{"compound": "Pd9InSb2", "space_group": "No. 164", "system": "+6.75% shear, axes [0001] and [1-100]", "method": "r²SCAN", "remark": "without LO-TO splitting", "highest phonon wavenumber at q = 0 (without LO–TO splitting) [cm-1]": 207}
{"compound": "ordered Mg0.5Zn0.5S", "space_group": "No. 115", "system": "(001) plane strained biaxially by -1%", "method": "PBEsol", "remark": "without LO-TO splitting", "highest phonon wavenumber at q = 0 (without LO–TO splitting) [cm-1]": 357}
{"compound": "BaHBrCl", "space_group": "Pm", "system": "at 4 GPa", "method": "HISS+SOC", "remark": "without LO-TO splitting", "highest phonon wavenumber at q = 0 (without LO–TO splitting) [cm-1]": 4471}
{"compound": "Ca3Pt4Zn", "space_group": "No. 139", "method": "PBEsol", "remark": "without LO-TO splitting", "highest phonon wavenumber at q = 0 (without LO–TO splitting) [cm-1]": 272}